DFT results

crystal  system  theory  remark  initial-state In 1s binding-energy shift (relative to its element's mean in the defect-free film) [eV]  initial-state In 1s binding-energy shift (relative to the same atom without the defect) [eV]
a-In–Ga–Zn–O with cation ratio In:Ga:Zn = 1:3:2  In atom (bonded to 5 O; 3.00 Å from the defect) at interstitial H (charge -1; as a hydroxyl; nearest metals Ga at 2.5 Å, Zn at 2.5 Å, Ga at 2.6 Å, In at 3.0 Å and Zn at 3.4 Å)  r2SCAN  not checked against measurements; a learned potential made the glass; metals trap two of the electrons, and in HSE06 such forms are almost never as stable as charge +1; without the cell's charged background, about 0.2 eV higher per unit of positive charge; with the core hole its sign may differ  0.18  -0.01